Calculated properties

zinc-blende indium monophosphide (space group F-43m), Al interstitial, defect charge +3, concentration 1e20 cm⁻³, carrier-phonon scattering not included by r2SCAN + T-matrix and Boltzmann transport (remark: this method missed its lab check on dopants that give free carriers; the defect's scattering is probably a little low) -> relative reduction in κph (300 K) 64 %, added lattice thermal resistivity Δ(1/κL) at 300 K 28 m K/kW
the Ru vacancy on hcp Ru(11-20), ideal cut by RPBE (remark: the same calculation in r2SCAN missed its lab check on pure metals' adatoms; uses lower magnetic states in which it wasn't relaxed; this ideal face wouldn't be stable in equilibrium) -> barrier height for migration along the [001] direction 0.77 eV, diffusion activation energy (formation + migration) along [001] 1.01 eV, migration energy barrier transverse to [001] 1.48 eV, activation energy Q for diffusion across the [001] direction, including formation and migration 1.72 eV
3C-SiC (space group F-43m), Gd on C's site, charge +3, Gd relaxed off the site, no free-carrier scattering, 1e20 defects/cm³ by HSE06 (partly with r2SCAN force constants) + T-matrix and Boltzmann transport (remark: the same calculation in r2SCAN missed its lab check on dopants that give free carriers; the defect's scattering is probably a little low; may not be converged in the phonon mesh; from a small supercell, whose images affect the defect strongly) -> LTC at 300 K with the defect modelled solely by changes in interatomic force constants 184 W/mK
free pair of neutral oxygen and strontium atoms, most stable electronic state found, E = 0 for the dissociated atoms by scalar-relativistic CCSD(T) (remark: not checked against measurements) -> interaction energy at a separation of 1.6 Å -2.041 eV
gaseous ZrCl(OMe)2, name: chlorodimethoxozirconium by ωB97M-V//ωB97X-D3(BJ) -> weight of Zr-centered 4d orbitals in the vertical-ionization hole orbital 65 %, weight of Zr-centered 5s orbitals in the vertical-ionization hole orbital 31 %, fraction of the vertically ionized orbital outside the occupied free-atom shells 4 %, r_rms of the orbital vacated on vertical ionisation 1.6 Å
gas-phase dissociative electron attachment e⁻ + ZrF4(NHMe2) → ZrF3(NHMe2) + F⁻ by r2SCAN-D4//ωB97X-D3(BJ) (remark: not checked against measurements) -> thermodynamic energy threshold E_thr at 0 K 3.45 eV
amorphous HfO2 surface with OH at an areal density of 6.7 nm⁻², C atom (bonded to 3 H and N; one of 2 alike) of intact adsorbed HNMe2, 0.84 nm⁻² coverage by r2SCAN ΔSCF on r2SCAN+rVV10 geometries (remark: its lab check passed, but had no case like this; one small patch, and a learned potential made the glass) -> C 1s XPS binding energy referred to the vacuum level of the surface before adsorption and calibrated to a single measured peak 290.77 eV
TiC (space group Fm-3m), randomly placed C vacancies, 5.8 per 100 lattice sites, or 12% of the C sites, atoms at rest, averaged over directions by LDA + Kubo-Greenwood on PBEsol geometries (remark: not checked against measurements) -> residual electrical resistivity 200 μΩ-cm, residual electrical resistivity normalized by defect concentration 35 μΩ cm per % of sites
aqueous [Ni(CH5N)(H2O)5]²⁺, octahedral, triplet, ligand bound by 1 amine N; ligand, in any protonation state: methylamine by ωB97M-V/SMD//B3LYP-D4 with no outer waters -> IAO charge on Ni 1.39 e, intrinsic atomic orbital charge on the methylamine ligand 0.15 e, IAO group charge averaged over the water ligands 0.09 e, maximum hydrogen IAO charge 0.434 e, Ni spin population 1.76
bixbyite In2O3 (space group Ia-3), N migration by the interstitial mechanism, path: the lowest for long-range travel, charge +3 by DFT-HSE06 (remark: a rival form or path lies close; not checked against measurements) -> activation volume for migration (positive when the barrier increases with pressure) -3.2 Å^3, minimum ∂Em/∂ε_biax over orientations, (001) plane, tensile strain positive 14 meV/%, dE_m/dε for in-plane biaxial strain, (001) plane (ε > 0 in tension, max. over orientations) 48 meV/%, lower limit over orientations of the slope of hopping barrier versus tensile strain, uniaxial loading along [110] -42 meV/%, max. dE_m/dε over orientations (uniaxial stress ∥ [110], tensile ε > 0) 75 meV/%
gas-phase reaction GeH2(C2H4) → GeH2 + C2H4 by PBE0-D3(BJ) -> shortest Ge-C bond length to the leaving ligand in the reactant 2.136 Å, longest Ge-C(leaving ligand) distance in the reactant geometry 2.377 Å, Σ(Wiberg-Mayer bond orders) to the leaving ligand 1.17, net Bader charge on the leaving group in the reactant -0.09 e, vertical electronic dissociation energy (unrelaxed fragments) 130 kJ mol⁻¹
low-density amorphous InGaZnO4 (4.75 g/cm³), O atom (bonded to 1 In and 2 Ga at 1.86 to 2.12 Å), sample 1, generated by quenching, no defect introduced by DFT-r2SCAN (remark: such values missed their lab check; a learned potential made the glass) -> electric quadrupole coupling constant C_Q of the O-17 nucleus 5.03 MHz, EFG asymmetry parameter η 0.16
amorphous Si3N4 with 4.3 NH2 and 4.3 NH per 100 Å² of surface, reaction N-H* + Hf(OtBu)4 → N-Hf(OtBu)3* + tBuOH (Hf(OtBu)4 = tetrakis(tert-butoxo)hafnium) at a full inhibitor layer of acetylacetone (enol) (bound by Hacac + NH2* → C5H7O2* + NH3; 3.4 per nm²), less one molecule per cell,, supercell area of 1.16 nm² by r2SCAN+rVV10 (remark: not checked against measurements; a higher saddle may lie on the way; its edge-sharing tetrahedra may be unusually reactive; one patch of a glass that a learned potential made; the slab has a lower form) -> ETS relative to the separated reactants 2.59 eV, TS energy on the inhibited surface relative to that on the uninhibited surface, each at its best site 3.57 eV
an isolated pair of neutral La and Os atoms, lowest electronic state found, head-on collision, by centre-of-mass energy by scalar-relativistic ωB97M-V (remark: not checked against measurements; lacks spin-orbit coupling, which matters here) -> closest-approach distance at 1 eV 1.751 Å, closest-approach distance at 3 eV 1.707 Å, closest-approach distance at 10 eV 1.608 Å, closest-approach distance at 30 eV 1.453 Å, closest-approach distance at 100 eV 1.232 Å, closest-approach distance at 300 eV 1.010 Å
hafnon (hafnium(IV) silicate), diffusion of O-site Cl via O vacancies, path: the lowest for long-range travel, charge +3 by DFT-HSE06 (remark: a rival form or path lies close; not checked against measurements) -> activation volume for migration (positive when the barrier increases with pressure) 3.6 Å^3, rate of change of the diffusion barrier with equibiaxial tensile strain in the (001) plane -35 meV/%, lower limit over orientations of the slope of hopping barrier versus tensile strain, uniaxial loading along [100] -159 meV/%, max. dE_m/dε over orientations (uniaxial stress ∥ [100], tensile ε > 0) 126 meV/%
diamond cubic elemental silicon, Se-vacancy complex (Se_Si–V_Si), charge 0, spin 1, about C3v symmetry, nucleus: Si with 4 Si at 2.36 Å, 3.96 Å from the atom with the most spin, mean of 3 alike by DFT-HSE06 (remark: the ground state is unsure; the isotropic part lacks core polarization) -> ²⁹Si a_iso -10.0 MHz, b(²⁹Si) (A∥ = a + 2b) -1.58 MHz
tetragonal (P42/nmc) Hf0.5Zr0.5O2 with Sr on 3.12% of the cation sites and compensating vacancies on 1.56% of the O sites, clamped to the polar phase's (001) plane at -2% biaxial strain, in its own lowest orientation, one quasi-random Zr16Hf15SrO63 cell by r2SCAN+rVV10 -> cell volume divided by the number of cation sites 33.24 Å^3, in-plane film stress, averaged over the two in-plane directions (tensile > 0) -4.0 GPa
deposition of rhodium on Rh(111) by thermal ALD cycles of Rh(CF3COCHCOCF3)(CO)2/HI/H2, doses: 10 Pa for 2 s then 100 Pa for 10 s then 100 Pa for 10 s, with 5 s purges, hfac: hexafluoroacetylacetonate by a mean-field microkinetic model on rev-vdW-DF2 (worse than guessing on published processes) (remark: this model missed its lab check; the model has no sink for the precursor's carbon, so any that stays limits growth; by-products leave only because the model's crowding weakens their binding; self-limited growth; the outcome rests on a by-product's vapour pressure, which is very unsure) -> net Rh GPC at 400 °C 3.0 atoms/nm²
Ir_6 cluster on the clean RuO2(110) surface, most stable configuration found, no reaction with the surface by DFT-PBEsol (remark: the same calculation in r2SCAN+rVV10 missed its lab check; rests on an intact structure that is metastable against reacting with the surface; the slab's magnetism may be an artefact) -> cluster binding energy per atom vs. separated adatoms on the surface (positive = bound) 1.80 eV, energy cost of splitting off one atom as an isolated adatom 1.83 eV, E_4 + E_2 − EN (adsorbed clusters, N the total number of atoms) 2.76 eV
amorphous Ga-Zn mixed oxide with a molar Ga-to-Zn ratio of 1:5, 11 O atoms (those within 4 Å of the defect) at an O vacancy (charge +2; the missing O was bonded to 1 Ga and 2 Zn; nearest metals Zn at 2.3 Å, Zn at 2.6 Å, Zn at 2.7 Å, Zn at 2.7 Å and Ga at 3.1 Å) by DFT-r2SCAN (remark: not checked against measurements; a learned potential made the glass; includes a lasting rearrangement of the glass; without the cell's charged background, about 0.2 eV higher per unit of positive charge) -> mean initial-state ΔEB(O 1s) relative to the same atoms with no defect 0.31 eV
the gas-phase silylation TiBr4 + SiH2Cl2 → Ti(SiHCl2)Br3 + HBr by transition-state theory with Eckart tunneling on ωB97M-V//ωB97X-D3(BJ) (remark: not checked against measurements) -> log10 of the per-collision reaction probability at 100 °C in the high-pressure limit -31.5, log10 of the per-collision reaction probability at 200 °C in the high-pressure limit -25.8, log10 of the per-collision reaction probability at 300 °C in the high-pressure limit -22.0, log10 of the per-collision reaction probability at 400 °C in the high-pressure limit -19.4
gaseous triphenylbismuth (BiPh3), C atom (bonded to H and 2 C; the highest in binding energy of 3 such; one of 3 alike), molecule in vacuo by HSE06 ΔSCF on r2SCAN+rVV10 geometries (remark: its lab check passed, but lacked some of these elements) -> carbon 1s ionisation energy referred to the vacuum level and calibrated against one measured line 289.95 eV, C 1s BE shift from C with 4 bonded H neighbors in CH4 vapor -0.89 eV
near-interface Si2O≡Si• center with added F in HfO2/Si(001), interface 1 (HfO2 on the upper Si(001) face), 0.5 Å into the Si by DFT-HSE06 (remark: one site in one model; the site was built around H, so may be tight; a lower structure may be missing; not checked against measurements) -> E_bind of F (isolated-atom reference, positive = stable against loss of the atom), same charge 0 with and without the atom 6.09 eV, F binding energy with respect to the isolated atom, Fermi energy at the valence-band edge of Si (positive if binding is favourable) 5.80 eV, energy required to remove F as a free atom with EF at the center of the Si bandgap 6.09 eV, dissociation energy to release a free F atom with the Fermi level at the CBM of Si (positive if bound) 5.99 eV
amorphous In-Ga-Zn-O (In:Ga:Zn = 1:1:4), O atom (neighbours In at 2.05 Å (which has 4 O), In at 2.25 Å (6 O), In at 2.27 Å (6 O), Zn at 2.28 Å (4 O); 1.96 Å from the defect) at an O vacancy (charge +2; the missing O was bonded to 1 In and 3 Zn; nearest metals Zn at 1.9 Å, Zn at 2.1 Å, In at 2.2 Å, Zn at 2.5 Å and Zn at 3.6 Å) by HSE06 ΔSCF on r2SCAN geometries (remark: not checked against measurements; a learned potential made the glass; without the cell's charged background, about 0.2 eV higher per unit of positive charge) -> core-electron binding energy shift ΔCEBE of O 1s from the O mean in the defect-free film 0.47 eV